Ru2Cu intermetallic (space group #187), lattice parameters set to Ru2Rh values | DFT (PBEsol) | N(E) within ~0.2 eV of EF: 0.862 states/eV per atom | spin polarisation near the Fermi level: 0.81 % | maximum atom-resolved spin moment: 0.433 μ_B
tantalum digermanide (TaGe2) (space group #139) | HISS+SOC | N(E) within ~0.2 eV of EF: 0.200 states/eV per atom | average band velocity magnitude at EF: 10.21 10⁵ m/s
HfTa3CN3 (space group Pm-3m) | r2SCAN meta-GGA | N(E) within ~0.2 eV of EF: 0.388 states/eV per atom | Voigt–Reuss–Hill shear modulus: 165.8 GPa | Young's modulus (Voigt–Reuss–Hill average): 426.7 GPa | elastic stiffness constant C11: 678.5 GPa | elastic stiffness constant C12: 161.0 GPa | elastic stiffness constant C44: 122.1 GPa
Mg2La3Zn intermetallic (space group #65) | r2SCAN meta-GGA (remark: doubtful: the average over energy may be far from the value at the Fermi level itself, and can even change the other way) | N(E) within ~0.2 eV of EF: 1.047 states/eV per atom
LuO3 (space group Cmcm), -2% biaxial strain in the (001) plane | AM05 | N(E) within ~0.2 eV of EF: 1.047 states/eV per atom
AuAg2Zn intermetallic (space group #119), lattice parameters set to AuCu2Zn values | HSE06 hybrid DFT | N(E) within ~0.2 eV of EF: 0.214 states/eV per atom | average band velocity magnitude at EF: 15.28 10⁵ m/s
TaWSi2C4 (space group P3m1) | r2SCAN meta-GGA | N(E) within ~0.2 eV of EF: 0.284 states/eV per atom
Hf3Zr intermetallic (space group #25) | r2SCAN meta-GGA | N(E) within ~0.2 eV of EF: 0.716 states/eV per atom | average band velocity magnitude at EF: 3.856 10⁵ m/s | intraband plasma frequency ωp (isotropic average): 4.004 eV | product of resistivity and electron mean free path, averaged over directions: 15.09 10⁻¹⁶ Ω m²
Si2GeSn (space group #156), ε_biax = -2% in the (10-10) plane | r2SCAN meta-GGA | N(E) within ~0.2 eV of EF: 0.092 states/eV per atom | strain energy: 10.55 meV per atom | mean biaxial stress (tension positive): -3.475 GPa
HfPd intermetallic (space group #51) | WC | N(E) within ~0.2 eV of EF: 0.887 states/eV per atom | average band velocity magnitude at EF: 3.928 10⁵ m/s
ZrCrAu8 intermetallic (space group #83), lattice parameters set to ZrTiAu8 values | DFT-LDA | N(E) within ~0.2 eV of EF: 0.424 states/eV per atom | maximum atom-resolved spin moment: 3.376 μ_B
CdMoN2 (cadmium molybdenum nitride) (space group #194) | optB88-vdW+SOC | N(E) within ~0.2 eV of EF: 0.115 states/eV per atom
Nb6CN2 (space group #149) | r²SCAN+SOC | N(E) within ~0.2 eV of EF: 0.315 states/eV per atom
tantalum monosulfide (TaS) (space group #194) | r²SCAN+SOC | N(E) within ~0.2 eV of EF: 0.563 states/eV per atom
Y3S2 (yttrium sulfide) (space group #166) | DFT (PBEsol) | N(E) within ~0.2 eV of EF: 0.940 states/eV per atom | Voigt–Reuss–Hill shear modulus: 39.43 GPa | Young's modulus (Voigt–Reuss–Hill average): 101.1 GPa | elastic stiffness constant C11: 135.8 GPa | elastic stiffness constant C12: 32.08 GPa | elastic stiffness constant C13: 58.44 GPa
Ti6LiAs2 (titanium lithium arsenide) (space group #189) | mBEEF | N(E) within ~0.2 eV of EF: 0.871 states/eV per atom